Calculated properties

With LDA, we obtain for the (101) surface plane of SiTa2 (I4/mcm) (5.8 Å slab) a D(E) averaged from about 0.2 eV below to about 0.2 eV above E_F of 0.845 states/eV per atom.
Calculations on ordered Cd0.2Zn0.8S (R3m) with RPBE yield a hole conductivity effective mass (directional harmonic mean) of 0.577 m_0.
With PBEsol, we obtain for ordered Hf0.25Ti0.75N (R-3m) a D(E) averaged from about 0.4 eV below to about 0.4 eV above E_F of 0.383 states/eV per atom.
With HSE06, we obtain for a (110) film of MgO (about 10 Å thick, with Zn for the outermost Mg) a calculated band gap E_g of 2.65 eV.